1. In5Ga2P7 (R3m), Si substituting for Ga (site 1 of 2), 1 in 6: r2SCAN meta-GGA a-axis length 4.101 Å, lattice constant c 69.75 Å, average bond length at the dopant site (4 nearest neighbors) 2.333 Å, per-atom volume change ΔV/V_0 0.024 %
2. Pd3NiSe4 (P42/m), Sb substituting for Pd (site 1 of 2), 1 in 12: r2SCAN meta-GGA a-axis length 6.796 Å, lattice constant c 6.901 Å, average bond length at the dopant site (4 nearest neighbors) 2.737 Å, per-atom volume change ΔV/V_0 2.687 %
3. 1T-PtS₂, ruthenium at the platinum position (Ru_Pt), 1 out of 9: r2SCAN+D3(BJ) a-axis length 3.558 Å, lattice constant c 4.880 Å, average bond length at the dopant site (6 nearest neighbors) 2.368 Å, per-atom volume change ΔV/V_0 -3.712 %
4. Zn4NiP7 (P1), middle pair: r2SCAN meta-GGA a-axis length 7.186 Å, length of lattice vector b 7.567 Å, lattice constant c 8.824 Å, shortest Ni–Ni distance 2.988 Å
5. monoclinic Ge₅Si (C2/m, no. 12): r2SCAN meta-GGA a-axis length 13.19 Å, length of lattice vector b 3.984 Å, lattice constant c 11.25 Å
6. monoclinic Sr₂Ag₂ZrS₅ (C2/m, no. 12): HSE06 hybrid DFT a-axis length 13.11 Å, length of lattice vector b 3.891 Å, lattice constant c 10.28 Å, density ρ 4.728 g cm⁻³, average nearest-neighbour interatomic distance 2.634 Å, angle between the a and c axes of the conventional cell 120.6 °
7. TaVN (P3m1): r2SCAN meta-GGA a-axis length 2.991 Å, lattice constant c 4.637 Å, density ρ 11.37 g cm⁻³, average nearest-neighbour interatomic distance 2.064 Å, minimum distance between any two atoms 2.020 Å
8. cubic Fe₂Al₃Si (Fd3̄m, no. 227), germanium at the silicon position (Ge_Si), 1 out of 4: r2SCAN meta-GGA a-axis length 10.70 Å, average bond length at the dopant site (12 nearest neighbors) 2.526 Å, per-atom volume change ΔV/V_0 1.032 %